Relaxed structures from a DFT study of the Al vacancy at the perfect basal screw dislocation in AlN (P63mc)

They can include metastable forms and reference structures, such as a clean host or a free molecule. Learned potentials proposed many of the starting structures, and made any amorphous part.

The defect in the perfect supercell (Al287N288, charge -1, net moment 2 μB), relaxed in r2SCAN:
575
Lattice="16.144 -14.9349 0 16.144 14.9349 0 0 0 12.4276" pbc="T T T"
N 17.935 -12.833 0.004
N 14.34 -10.555 -0.001
N 19.745 -10.569 0.002
N 12.55 -8.071 -0.001
N 17.938 -8.091 -0.001
N 23.324 -8.073 0
Al 8.962 -7.48 0
Al 19.73 -7.499 0
N 8.964 -5.581 0
N 14.347 -5.587 -0.001
N 19.731 -5.593 0
N 25.115 -5.584 -0.001
Al 7.167 -4.985 0.001
Al 12.553 -4.996 0
Al 17.937 -5.004 -0.001
Al 23.321 -4.999 -0.001
N 7.172 -3.088 0.002
N 12.556 -3.096 0
N 17.937 -3.102 0
N 23.318 -3.098 -0.001
Al 8.962 -2.5 0.001
Al 14.35 -2.51 0
Al 19.731 -2.513 -0.001
Al 3.578 -2.438 0.004
N 3.765 -0.621 0.019
N 8.975 -0.601 0.001
N 14.352 -0.61 0
N 19.73 -0.612 -0.001
Al 7.168 -0.018 0.002
Al 12.558 -0.018 0
Al 17.937 -0.022 0
Al 23.314 -0.019 -0.001
N 7.183 1.888 0.002
N 12.561 1.882 0
N 17.937 1.877 0
N 23.313 1.88 -0.001
Al 3.621 2.432 0.003
Al 8.973 2.471 0.001
Al 14.353 2.471 0
Al 19.73 2.469 0
N 8.977 4.374 0.001
N 14.354 4.37 0
N 19.731 4.367 0
N 25.107 4.373 -0.001
Al 7.181 4.959 0
Al 12.561 4.962 0
Al 17.938 4.96 0
Al 23.314 4.963 -0.001
N 12.56 6.86 0
N 17.938 6.855 0
N 23.314 6.86 0
Al 8.973 7.45 0
Al 19.73 7.454 0
N 19.731 9.344 0.001
Al 17.041 -7.496 1.55
Al 4.496 -0.012 1.549
Al 31.353 0.006 1.528
Al 15.249 9.94 1.55
N 15.243 11.832 1.548
Al 17.053 12.412 1.535
N 15.229 -13.039 1.551
Al 17.024 -12.47 1.579
N 11.651 -10.559 1.553
N 17.031 -10.556 1.565
Al 15.24 -9.974 1.553
Al 20.634 -9.981 1.553
N 9.86 -8.072 1.553
N 15.242 -8.072 1.553
N 20.632 -8.076 1.554
Al 11.653 -7.482 1.553
Al 22.425 -7.489 1.553
N 6.277 -5.585 1.554
N 11.655 -5.583 1.553
N 17.04 -5.592 1.552
N 22.424 -5.587 1.553
Al 9.86 -4.991 1.553
Al 15.246 -5.001 1.552
Al 20.628 -5.003 1.552
Al 26.014 -4.994 1.552
N 4.484 -3.101 1.561
N 9.865 -3.092 1.554
N 15.247 -3.1 1.553
N 20.628 -3.101 1.552
N 26.008 -3.095 1.552
Al 6.268 -2.49 1.555
Al 11.657 -2.505 1.554
Al 17.04 -2.512 1.553
Al 22.421 -2.51 1.552
Al 27.804 -2.503 1.551
N 6.316 -0.595 1.581
N 11.664 -0.606 1.554
N 17.041 -0.612 1.553
N 22.418 -0.61 1.553
N 27.793 -0.602 1.551
Al 9.868 -0.016 1.555
Al 15.248 -0.021 1.553
Al 20.626 -0.021 1.553
Al 26.003 -0.016 1.552
N 4.506 1.897 1.572
N 9.873 1.886 1.555
N 15.249 1.879 1.554
N 20.625 1.878 1.553
N 26.001 1.884 1.552
Al 6.291 2.473 1.56
Al 11.664 2.472 1.554
Al 17.042 2.469 1.553
Al 22.418 2.471 1.553
Al 27.796 2.475 1.551
N 6.29 4.377 1.556
N 11.666 4.372 1.554
N 17.042 4.367 1.554
N 22.419 4.369 1.553
Al 9.872 4.963 1.554
Al 15.25 4.962 1.553
Al 20.626 4.961 1.553
Al 26.003 4.964 1.552
N 9.871 6.863 1.553
N 15.25 6.86 1.553
N 20.626 6.857 1.554
Al 11.665 7.453 1.553
Al 17.044 7.455 1.551
Al 22.418 7.455 1.553
N 11.662 9.352 1.553
N 17.044 9.35 1.551
Al 20.624 9.95 1.552
N 0.785 -0.662 1.744
N 17.947 -13.037 3.116
Al 14.34 -12.459 3.108
N 14.341 -10.558 3.108
N 19.735 -10.553 3.111
Al 12.549 -9.972 3.106
Al 17.939 -9.974 3.11
N 12.551 -8.071 3.106
N 17.938 -8.072 3.108
N 23.325 -8.071 3.108
Al 8.963 -7.481 3.107
Al 14.346 -7.486 3.106
Al 19.734 -7.49 3.106
N 8.966 -5.583 3.107
N 14.347 -5.585 3.107
N 19.732 -5.588 3.106
N 25.116 -5.583 3.106
Al 7.17 -4.989 3.106
Al 12.553 -4.996 3.107
Al 17.937 -5.003 3.105
Al 23.321 -4.998 3.106
N 7.177 -3.093 3.109
N 12.556 -3.096 3.107
N 17.937 -3.101 3.106
N 23.319 -3.097 3.106
N 28.701 -3.092 3.105
Al 3.592 -2.499 3.104
Al 8.967 -2.502 3.108
Al 14.35 -2.51 3.106
Al 19.731 -2.512 3.106
Al 25.113 -2.506 3.106
N 3.608 -0.599 3.122
N 8.986 -0.603 3.115
N 14.353 -0.609 3.107
N 19.73 -0.612 3.106
N 25.107 -0.606 3.106
N 30.479 -0.599 3.104
Al 1.836 0.008 3.121
Al 7.192 -0.01 3.118
Al 12.559 -0.018 3.107
Al 17.937 -0.022 3.106
Al 23.315 -0.019 3.106
Al 28.69 -0.014 3.105
N 7.191 1.892 3.116
N 12.562 1.883 3.108
N 17.937 1.878 3.107
N 23.313 1.881 3.106
N 28.69 1.887 3.106
Al 3.599 2.481 3.108
Al 8.979 2.476 3.11
Al 14.354 2.471 3.107
Al 19.73 2.47 3.106
Al 25.107 2.473 3.106
N 8.979 4.377 3.109
N 14.355 4.371 3.107
N 19.73 4.368 3.107
N 25.107 4.373 3.106
Al 7.182 4.963 3.108
Al 12.562 4.963 3.107
Al 17.938 4.962 3.107
Al 23.314 4.963 3.106
N 12.561 6.862 3.107
N 17.937 6.859 3.107
N 23.315 6.861 3.107
Al 8.974 7.452 3.107
Al 14.355 7.454 3.107
Al 19.731 7.452 3.107
N 19.733 9.345 3.109
N 14.353 9.351 3.108
Al 12.562 9.944 3.105
Al 17.942 9.941 3.106
N 17.944 11.832 3.108
Al 14.356 12.436 3.098
N 15.246 -13.046 4.656
Al 17.042 -12.458 4.664
N 11.652 -10.56 4.659
N 17.038 -10.557 4.661
Al 15.244 -9.974 4.66
Al 20.633 -9.972 4.662
N 9.86 -8.072 4.66
N 15.244 -8.072 4.66
N 20.632 -8.07 4.661
Al 11.654 -7.483 4.66
Al 17.04 -7.488 4.66
Al 22.426 -7.485 4.661
N 6.277 -5.583 4.662
N 11.656 -5.584 4.66
N 17.039 -5.586 4.66
N 22.424 -5.584 4.66
Al 9.861 -4.992 4.661
Al 15.245 -4.999 4.66
Al 20.629 -5 4.66
Al 26.014 -4.994 4.66
N 4.487 -3.092 4.664
N 9.867 -3.094 4.662
N 15.247 -3.098 4.66
N 20.628 -3.099 4.66
N 26.01 -3.094 4.659
Al 6.279 -2.5 4.662
Al 11.659 -2.506 4.661
Al 17.041 -2.512 4.66
Al 22.421 -2.51 4.659
Al 27.806 -2.503 4.659
N 0.905 -0.597 4.66
N 6.292 -0.6 4.668
N 11.668 -0.606 4.663
N 17.042 -0.612 4.66
N 22.418 -0.61 4.659
N 27.796 -0.603 4.659
Al 4.499 -0.011 4.667
Al 9.875 -0.014 4.665
Al 15.249 -0.02 4.66
Al 20.625 -0.021 4.659
Al 26.005 -0.017 4.659
Al 31.397 -0.014 4.652
N 4.494 1.893 4.664
N 9.876 1.887 4.664
N 15.25 1.88 4.66
N 20.625 1.879 4.66
N 26.002 1.884 4.659
Al 6.286 2.477 4.664
Al 11.667 2.474 4.662
Al 17.042 2.47 4.66
Al 22.418 2.471 4.659
Al 27.797 2.474 4.659
N 6.285 4.379 4.662
N 11.667 4.374 4.661
N 17.043 4.369 4.66
N 22.418 4.37 4.66
Al 9.873 4.965 4.662
Al 15.25 4.963 4.661
Al 20.625 4.962 4.66
Al 26.003 4.964 4.659
N 9.872 6.865 4.661
N 15.249 6.861 4.661
N 20.626 6.859 4.662
Al 11.666 7.455 4.66
Al 17.043 7.455 4.661
Al 22.418 7.455 4.66
N 11.663 9.354 4.66
N 17.043 9.351 4.662
Al 15.252 9.948 4.659
Al 20.626 9.947 4.661
N 15.25 11.848 4.656
Al 17.049 12.437 4.655
N 17.943 -13.042 6.209
Al 14.348 -12.464 6.212
N 14.344 -10.561 6.211
N 19.734 -10.556 6.214
Al 12.552 -9.973 6.212
Al 17.938 -9.974 6.214
N 12.552 -8.072 6.213
N 17.938 -8.072 6.213
N 23.325 -8.07 6.214
Al 8.963 -7.481 6.214
Al 14.347 -7.486 6.213
Al 19.733 -7.487 6.214
N 8.966 -5.583 6.214
N 14.348 -5.585 6.214
N 19.731 -5.586 6.214
N 25.116 -5.583 6.213
Al 7.171 -4.99 6.216
Al 12.553 -4.996 6.214
Al 17.937 -5.001 6.214
Al 23.321 -4.997 6.214
N 7.177 -3.092 6.217
N 12.557 -3.096 6.215
N 17.937 -3.1 6.214
N 23.318 -3.097 6.213
N 28.702 -3.09 6.212
Al 3.588 -2.497 6.217
Al 8.968 -2.503 6.216
Al 14.35 -2.509 6.214
Al 19.731 -2.512 6.213
Al 25.113 -2.506 6.212
N 3.597 -0.597 6.215
N 8.978 -0.602 6.216
N 14.355 -0.609 6.214
N 19.73 -0.611 6.213
N 25.105 -0.607 6.21
N 30.493 -0.598 6.206
Al 1.803 -0.009 6.214
Al 7.182 -0.012 6.219
Al 12.562 -0.017 6.215
Al 17.937 -0.022 6.214
Al 23.314 -0.019 6.212
Al 28.7 -0.015 6.211
N 7.185 1.89 6.216
N 12.563 1.883 6.215
N 17.937 1.878 6.214
N 23.312 1.881 6.212
N 28.694 1.887 6.211
Al 3.593 2.476 6.215
Al 8.976 2.476 6.215
Al 14.355 2.472 6.214
Al 19.73 2.47 6.214
Al 25.105 2.474 6.212
N 8.976 4.377 6.214
N 14.355 4.371 6.214
N 19.73 4.368 6.214
N 25.106 4.373 6.212
Al 7.181 4.964 6.215
Al 12.563 4.965 6.214
Al 17.938 4.962 6.214
Al 23.313 4.963 6.213
N 12.562 6.864 6.214
N 17.938 6.86 6.214
N 23.314 6.862 6.214
Al 8.974 7.452 6.214
Al 14.356 7.457 6.214
Al 19.73 7.456 6.215
N 14.354 9.355 6.214
N 19.732 9.352 6.215
Al 12.562 9.946 6.214
Al 17.938 9.95 6.216
N 17.939 11.845 6.214
Al 14.357 12.439 6.214
N 0.902 -0.593 7.743
N 15.243 -13.046 7.764
Al 17.041 -12.465 7.763
N 11.651 -10.559 7.764
N 17.037 -10.56 7.762
Al 15.244 -9.977 7.765
Al 20.631 -9.974 7.768
N 9.86 -8.072 7.767
N 15.244 -8.074 7.766
N 20.632 -8.072 7.766
Al 11.654 -7.484 7.767
Al 17.04 -7.491 7.768
Al 22.425 -7.486 7.768
N 6.276 -5.583 7.769
N 11.656 -5.584 7.767
N 17.039 -5.588 7.767
N 22.424 -5.585 7.767
Al 9.861 -4.992 7.768
Al 15.245 -5 7.768
Al 20.629 -5.001 7.768
Al 26.014 -4.994 7.767
N 4.485 -3.09 7.769
N 9.867 -3.094 7.769
N 15.247 -3.099 7.768
N 20.628 -3.1 7.767
N 26.009 -3.095 7.765
Al 6.276 -2.499 7.771
Al 11.659 -2.506 7.768
Al 17.041 -2.512 7.768
Al 22.421 -2.51 7.766
Al 27.806 -2.502 7.766
N 6.286 -0.599 7.766
N 11.667 -0.606 7.767
N 17.042 -0.612 7.767
N 22.418 -0.61 7.766
N 27.788 -0.603 7.757
Al 4.486 -0.012 7.776
Al 9.873 -0.014 7.768
Al 15.249 -0.02 7.768
Al 20.626 -0.021 7.767
Al 26.001 -0.016 7.762
Al 31.395 -0.018 7.773
N 4.492 1.892 7.765
N 9.876 1.887 7.767
N 15.25 1.879 7.768
N 20.625 1.878 7.767
N 25.999 1.885 7.764
Al 6.283 2.475 7.768
Al 11.666 2.474 7.768
Al 17.042 2.47 7.767
Al 22.418 2.471 7.766
Al 27.794 2.475 7.762
N 6.284 4.378 7.767
N 11.667 4.374 7.767
N 17.043 4.368 7.767
N 22.418 4.37 7.767
Al 9.873 4.964 7.768
Al 15.251 4.963 7.768
Al 20.625 4.962 7.767
Al 26.003 4.964 7.766
N 9.872 6.864 7.767
N 15.25 6.86 7.767
N 20.626 6.859 7.767
Al 11.666 7.454 7.767
Al 17.043 7.456 7.769
Al 22.417 7.455 7.768
N 11.663 9.353 7.766
N 17.042 9.351 7.768
Al 20.624 9.949 7.771
Al 15.252 9.952 7.77
N 15.249 11.849 7.768
Al 17.047 12.447 7.778
N 17.943 -13.04 9.305
Al 14.337 -12.463 9.314
N 14.34 -10.559 9.315
N 19.734 -10.558 9.318
Al 12.549 -9.973 9.318
Al 17.937 -9.985 9.319
N 12.55 -8.072 9.32
N 17.937 -8.078 9.319
N 23.324 -8.072 9.32
Al 8.962 -7.48 9.321
Al 14.347 -7.489 9.32
Al 19.732 -7.493 9.322
N 8.965 -5.582 9.321
N 14.347 -5.587 9.32
N 19.731 -5.59 9.321
N 25.115 -5.584 9.32
Al 7.169 -4.987 9.324
Al 12.553 -4.997 9.321
Al 17.937 -5.004 9.322
Al 23.321 -4.998 9.321
N 7.175 -3.091 9.323
N 12.556 -3.096 9.322
N 17.937 -3.102 9.321
N 23.318 -3.098 9.32
N 28.699 -3.093 9.319
Al 3.583 -2.493 9.33
Al 8.965 -2.501 9.322
Al 14.35 -2.51 9.321
Al 19.731 -2.513 9.321
Al 25.113 -2.507 9.319
N 3.593 -0.597 9.316
N 8.98 -0.602 9.317
N 14.353 -0.61 9.321
N 19.73 -0.612 9.32
N 25.105 -0.606 9.317
N 30.452 -0.595 9.302
Al 1.788 -0.015 9.345
Al 7.183 -0.011 9.318
Al 12.559 -0.018 9.322
Al 17.937 -0.022 9.321
Al 23.314 -0.019 9.319
Al 28.683 -0.011 9.312
N 7.188 1.891 9.316
N 12.562 1.882 9.321
N 17.937 1.877 9.321
N 23.313 1.881 9.319
N 28.682 1.891 9.315
Al 3.589 2.471 9.322
Al 8.976 2.475 9.32
Al 14.354 2.471 9.321
Al 19.73 2.469 9.32
Al 25.106 2.473 9.319
N 8.978 4.376 9.32
N 14.355 4.37 9.32
N 19.731 4.367 9.32
N 25.106 4.373 9.319
Al 7.181 4.961 9.321
Al 12.562 4.963 9.321
Al 17.938 4.961 9.321
Al 23.313 4.963 9.32
N 12.561 6.862 9.32
N 17.938 6.857 9.32
N 23.314 6.861 9.321
Al 8.974 7.451 9.321
Al 14.355 7.455 9.321
Al 19.73 7.455 9.322
N 19.731 9.347 9.322
N 14.353 9.35 9.319
Al 12.563 9.946 9.32
Al 17.938 9.953 9.325
N 17.941 11.838 9.322
Al 14.356 12.445 9.327
N 0.791 -0.623 10.731
Al 17.021 -12.502 10.848
N 15.218 -13.039 10.867
N 11.651 -10.558 10.872
N 17.031 -10.569 10.864
Al 15.242 -9.981 10.87
Al 20.633 -9.985 10.874
N 9.859 -8.071 10.874
N 15.243 -8.076 10.873
N 20.632 -8.078 10.874
Al 11.653 -7.483 10.873
Al 17.041 -7.499 10.876
Al 22.424 -7.489 10.874
N 6.276 -5.584 10.876
N 11.655 -5.583 10.874
N 17.04 -5.593 10.875
N 22.423 -5.587 10.874
Al 9.86 -4.991 10.875
Al 15.246 -5.002 10.874
Al 20.628 -5.004 10.875
Al 26.014 -4.994 10.873
N 4.482 -3.098 10.873
N 9.865 -3.092 10.876
N 15.247 -3.101 10.874
N 20.628 -3.102 10.874
N 26.007 -3.095 10.873
Al 6.264 -2.488 10.877
Al 11.657 -2.506 10.875
Al 17.04 -2.513 10.874
Al 22.421 -2.511 10.873
Al 27.804 -2.503 10.871
N 6.302 -0.594 10.858
N 11.663 -0.606 10.875
N 17.041 -0.612 10.874
N 22.418 -0.61 10.873
N 27.787 -0.603 10.869
Al 4.472 -0.015 10.893
Al 9.866 -0.016 10.875
Al 15.248 -0.021 10.875
Al 20.626 -0.022 10.874
Al 26 -0.016 10.872
Al 31.388 -0.013 10.863
N 4.5 1.895 10.862
N 9.873 1.886 10.874
N 15.249 1.879 10.874
N 20.625 1.878 10.874
N 25.999 1.885 10.872
Al 6.286 2.469 10.872
Al 11.664 2.472 10.875
Al 17.042 2.469 10.874
Al 22.418 2.471 10.873
Al 27.794 2.476 10.871
N 6.288 4.375 10.873
N 11.666 4.372 10.874
N 17.043 4.367 10.874
N 22.419 4.369 10.873
Al 9.872 4.962 10.875
Al 15.25 4.961 10.874
Al 20.626 4.961 10.874
Al 26.003 4.964 10.873
N 9.871 6.862 10.874
N 15.249 6.857 10.873
N 20.626 6.857 10.874
Al 11.665 7.453 10.874
Al 17.043 7.454 10.874
Al 22.417 7.455 10.875
N 17.042 9.345 10.874
N 11.662 9.351 10.873
Al 15.253 9.949 10.874
Al 20.623 9.953 10.877
N 15.241 11.833 10.877
Al 17.043 12.496 10.884
Al 14.341 -12.455 12.419
Al 12.549 -9.971 12.426
Al 17.939 -10.01 12.424
Al 14.346 -7.489 12.426
N 28.696 -3.093 12.426
Al 25.113 -2.507 12.426
N 25.105 -0.607 12.426
N 30.468 -0.601 12.419
Al 28.687 -0.013 12.42
N 28.687 1.889 12.425
Al 25.106 2.473 12.426
Al 14.354 7.451 12.426
N 14.351 9.345 12.426
Al 12.562 9.944 12.426
Al 17.942 9.956 12.421
N 17.941 11.844 12.422
Al 14.353 12.434 12.421
